Computed values

Task: estimate the r2SCAN+rVV10 result for BaLu2Te4 (space group Pnma).
Answer: formation energy -1.75 eV atom⁻¹

Q: What does hybrid DFT (HSE06) give for K8Tl3Nb2O6F9 (space group I4/mmm)?
A: The calculated VBM–CBM gap is 2.71 eV.

Task: estimate the r2SCAN+rVV10 result for Hg(HF)2(OH)F (space group P21/m).
Answer: bulk modulus B0 42 GPa

Task: estimate the hybrid DFT (HSE06) result for Sc8C3O6 (space group P-31m).
Answer: calculated lowest direct bandgap 1.56 eV

Task: estimate the DFT (r2SCAN) result for the Mo5N3(10-11) surface (space group P63/mmc).
Answer: γ_surf 2.66 J m-2

Task: estimate the r2SCAN+rVV10 result for GeSi8 (space group P21/m).
Answer: shear modulus G 62 GPa and elastic modulus 151 GPa

Task: estimate the r2SCAN+rVV10 result for the 2H-niobium disulphide(0001) surface.
Answer: valence band maximum below the vacuum level 6.30 eV

Task: estimate the r2SCAN+rVV10 result for ZrSbPS2 (space group R3m).
Answer: shear modulus G 24 GPa and elastic modulus 56 GPa

Q: What does DFT (r2SCAN) give for Cs11Sb3O13 (space group P1)?
A: The shear modulus G is 7 GPa and the elastic modulus is 18 GPa.

Q: What does DFT (r2SCAN) give for Ru2HfGa (space group Fm-3m)?
A: The cell volume per atom is 15.2 Å3/atom.

When V2O (phase not stated) is measured, the formation enthalpy is -456 kJ/mol.
Task: estimate the DFT (r2SCAN) result for V2O (space group P21/c).
Answer: formation energy -1.40 eV atom⁻¹

Q: What does r2SCAN+rVV10 give for CuZn5S5Cl (space group Pmc21)?
A: The ρ_calc is 4.18 g/cm³, the energy above the convex hull of competing phases is 37 meV/atom and the cohesive energy per atom is 3.32 eV atom⁻¹.

Q: What does r2SCAN+rVV10 give for Mn2Sc2SiO12 (space group P-1)?
A: The formation energy is -2.18 eV atom⁻¹.

Q: What does DFT (r2SCAN) give for TaMoC (space group P31m)?
A: The cell volume per atom is 13.1 Å3/atom.

Task: estimate the DFT (r2SCAN) result for In18RuMoReO36 (space group P3).
Answer: bulk modulus B0 172 GPa

Task: estimate the DFT (r2SCAN) result for BaSr2TiO5 (space group I4/mcm) (non-spin-polarized).
Answer: shear modulus G 48.8 GPa and elastic modulus 122 GPa

Q: What does an estimate of Ce³⁺'s light (r2SCAN+U ΔSCF and a learned potential's force constants, scaled to measurement) give for La3Si6N11 (space group P4bm) (site: La1)?
A: The estimated photon energy of 5d → 4f emission from trivalent cerium is 2.37 eV.

Task: estimate the G₀W₀@r2SCAN result for HP2O3 (space group P1) (start: r²SCAN).
Answer: min. Eg^dir (G0W0, r2SCAN start) 5.75 eV and energy of the minimum direct gap above Eg in r²SCAN-based G₀W₀ 0.29 eV

Q: What does DFT (r2SCAN) give for La2Ta2O7Cl2 (space group C2/m) (face: (0 1 0))?
A: The ⟨γ⟩_Wulff is 0.76 J m-2, the area fraction of the dominant facet family in the Wulff shape is 26 %, the degree of flatness of the equilibrium particle shape is 1.07, the elongation of the Wulff polyhedron is 1.24, the sphericity of the equilibrium crystal shape is 0.90 and the energy of formation for a particle 5 nanometres in size is -3.219 eV atom⁻¹.

Task: estimate the DFT (r2SCAN) result for NaY11Zr3TcO24 (space group P1) (species: O2).
Answer: negative of the reaction energy for O2 uptake 4.40 eV per molecule and gravimetric O2 uptake in the first step 1.8 %

Q: What does r2SCAN+rVV10 give for cristobalite-type boron arsenate (space group I-4)?
A: The electron band mass is 0.65 m0.

Task: estimate the PBEsol, for its lowest face result for BaYGaTaN3 (space group P21/m).
Answer: E_surf 0.44 J m-2 and WF 1.31 eV

Task: estimate the DFT (r2SCAN) result for the B37N35(100) surface (space group Cm) (remark: may be polar).
Answer: γ_surf 3.73 J m-2

Task: estimate the DFT (r2SCAN) result for MoPO4 (space group Cmcm).
Answer: shear modulus G 46 GPa and elastic modulus 120 GPa